Simulation summary

We ran PBEsol on Br$_3$Cd$_3$Sb (space group Pm-3m) (biaxially strained by -3.6% in the (111) plane) and found that its reflectance at 589 nm is 28.78 %, its refractive index at 589 nm is 2.886, its extinction coefficient at 589 nm is 1.053, its refractive index at 193 nm is 1.426 and its extinction coefficient at 193 nm is 1.352.

When ordered Al$_{0.5}$Ga$_{0.5}$B$_2$ (space group Immm) is calculated with v2-sregTM, the reflectance at 589 nm is 77.04 %, the refractive index at 589 nm is 1.540, the extinction coefficient at 589 nm is 4.515, the refractive index at 193 nm is 2.451 and the extinction coefficient at 193 nm is 3.035.

We ran PBEsol on Li$_2$MoNaO$_4$ (space group P-42$_1$m) and found that its reflectance at 589 nm is 25.45 %, its refractive index at 589 nm is 2.937, its extinction coefficient at 589 nm is 0.509, its refractive index at 193 nm is 1.736 and its extinction coefficient at 193 nm is 1.276.

When Ge$_2$PbSi$_5$ (space group Pmm2) (at 8 GPa) is calculated with TASK, the reflectance at 589 nm is 35.93 %, the refractive index at 193 nm is 1.435 and the extinction coefficient at 193 nm is 2.884.

We ran r2SCAN on CuHfLiSn$_4$Ti (space group Pmm2) and found that its reflectance at 589 nm is 54.29 %, its refractive index at 589 nm is 3.489, its extinction coefficient at 589 nm is 3.222, its refractive index at 193 nm is 1.035 and its extinction coefficient at 193 nm is 2.570.

When PdZrF6 (space group R-3) is calculated with PBEsol (remark: doubtful: it relaxed to a cell whose proportions differ from the given one's by over 8%), the reflectance at 589 nm is 1.356 %, the refractive index at 589 nm is 1.263, the extinction coefficient at 589 nm is 0.015, the refractive index at 193 nm is 1.438 and the extinction coefficient at 193 nm is 0.184.

We ran r2SCAN on SrO4 (space group C2/c) (+1.2% shear strain between [100] and [010]) and found that its reflectance at 589 nm is 87.64 %, its refractive index at 589 nm is 0.041, its extinction coefficient at 589 nm is 0.498, its refractive index at 193 nm is 1.584 and its extinction coefficient at 193 nm is 0.277.

When CdLaPd$_2$ (space group R-3m) is calculated with r2SCAN, the reflectance at 589 nm is 51.74 %, the refractive index at 589 nm is 2.028, the extinction coefficient at 589 nm is 2.764, the refractive index at 193 nm is 1.121 and the extinction coefficient at 193 nm is 1.955.

When HfNbSe$_6$Sr$_2$ (space group P4/mmm) is calculated with optB86b-vdW, the reflectance at 589 nm is 36.35 %, the refractive index at 589 nm is 2.240, the extinction coefficient at 589 nm is 1.892, the refractive index at 193 nm is 1.781 and the extinction coefficient at 193 nm is 1.583.

When AsTeY (space group Pnma) (under +1.5% shear between [001] and [100]) is calculated with r2SCAN (remark: doubtful: the cells may differ in a second way, such as a distortion that only some of them made, so their differences needn't come from the stated change), the reflectance at 589 nm is 40.24 %, the refractive index at 589 nm is 3.562, the extinction coefficient at 589 nm is 1.741, the refractive index at 193 nm is 1.418 and the extinction coefficient at 193 nm is 2.208.

When AuNi$_4$Ti (space group F-43m) (at 10 GPa) is calculated with r2SCAN, the reflectance at 589 nm is 62.08 %, the refractive index at 589 nm is 2.800, the extinction coefficient at 589 nm is 3.886, the refractive index at 193 nm is 1.163 and the extinction coefficient at 193 nm is 1.764.

When Al$_4$Ir$_3$Ti (space group P2/m) is calculated with PBEsol (remark: doubtful: it relaxed to a cell whose proportions differ from the given one's by over 8%), the reflectance at 589 nm is 55.98 %, the refractive index at 589 nm is 3.517, the extinction coefficient at 589 nm is 3.399, the refractive index at 193 nm is 2.054 and the extinction coefficient at 193 nm is 1.996.

When CaMnO2 (space group P4/mmm) is calculated with PBEsol (remark: not the ground state), the reflectance at 589 nm is 24.07 %, the refractive index at 589 nm is 1.551, the extinction coefficient at 589 nm is 1.290, the refractive index at 193 nm is 1.702 and the extinction coefficient at 193 nm is 0.998.

We ran PBEsol on Co$_8$Ru (space group I4/mmm) and found that its reflectance at 589 nm is 68.10 %, its refractive index at 589 nm is 3.036 and its refractive index at 193 nm is 1.108.

We ran PBEsol on AlInNSb (space group P3m1) and found that its reflectance at 589 nm is 27.51 %, its refractive index at 589 nm is 3.177, its extinction coefficient at 589 nm is 0.287, its refractive index at 193 nm is 1.291 and its extinction coefficient at 193 nm is 2.345.

When HfTa2Pt2S10 (space group C2/m) is calculated with rev-vdW-DF2, the reflectance at 589 nm is 35.61 %, the refractive index at 589 nm is 3.077, the extinction coefficient at 589 nm is 1.579, the refractive index at 193 nm is 2.242 and the extinction coefficient at 193 nm is 1.518.

When Zr4PbCdC2 (space group P-6m2) is calculated with MS-B86bl, the reflectance at 589 nm is 49.16 %, the refractive index at 589 nm is 2.829, the extinction coefficient at 589 nm is 2.756, the refractive index at 193 nm is 1.827 and the extinction coefficient at 193 nm is 2.404.

When Mo3Ga2 (space group P4/mbm) is calculated with r2SCAN, the reflectance at 589 nm is 46.24 %, the refractive index at 589 nm is 3.502 and the refractive index at 193 nm is 1.417.

When AlB$_2$N$_2$Sb (space group P3m1) is calculated with rSCAN, the reflectance at 589 nm is 14.14 %, the refractive index at 589 nm is 1.695, the extinction coefficient at 589 nm is 0.796, the refractive index at 193 nm is 2.881 and the extinction coefficient at 193 nm is 1.394.

When CePtSi (space group I41md) (at 4.5 GPa) is calculated with PBEsol, the reflectance at 589 nm is 56.64 %, the refractive index at 589 nm is 2.435, the extinction coefficient at 589 nm is 3.266, the refractive index at 193 nm is 1.559 and the extinction coefficient at 193 nm is 2.025.

We ran PBEsol on WC (space group P4/nmm) and found that its reflectance at 589 nm is 64.30 %, its refractive index at 589 nm is 2.260 and its refractive index at 193 nm is 2.452.

We ran PBEsol on CsVBr6 (space group F-43m) (remark: doubtful: two programs disagree under PBEsol) and found that its reflectance at 589 nm is 4.033 %, its refractive index at 589 nm is 1.494 and its extinction coefficient at 589 nm is 0.086.

We ran AM05 on AuPb$_3$Pd$_{12}$ (space group P4/mmm) and found that its reflectance at 589 nm is 65.22 %, its refractive index at 589 nm is 3.013, its extinction coefficient at 589 nm is 4.307, its refractive index at 193 nm is 1.252 and its extinction coefficient at 193 nm is 1.674.

We ran TM on Cu$_3$Mg (space group Pmmn) and found that its reflectance at 589 nm is 80.95 %, its extinction coefficient at 589 nm is 3.946, its refractive index at 193 nm is 0.904 and its extinction coefficient at 193 nm is 1.513.